ordered Rb₀.₅Na₀.₅TlBr₄ in I4̄, tetragonal by r2SCAN+rVV10 => Rb-site V_zz 0.145 ×10²¹ V/m², quadrupole asymmetry parameter for rubidium 0.00, Rb quadrupolar coupling magnitude 0.470 MHz, Rb NQR frequency ν_NQR (highest line) 0.235 MHz, Na-site V_zz 0.22 ×10²¹ V/m², quadrupole asymmetry parameter for sodium 0.00